| crystal | symmetry | case | method | remark | E_form [eV per atom] |
|---|---|---|---|---|---|
| CaAuZn | Pnma | - | r2SCAN meta-GGA | - | -0.66 |
| cubic TaW2 | Fd-3m | - | AM05 | doubtful: it includes the strain energy of another functional's geometry | 0.09 |
| hexagonal Au2InSn | P-6m2 | superlattice with a 1 + 1 repeat | r2SCAN meta-GGA | - | -0.22 |
| tetragonal YGa2Sb | P4/mmm | - | SevenNet-l3i5 (machine-learned potential) | - | -0.49 |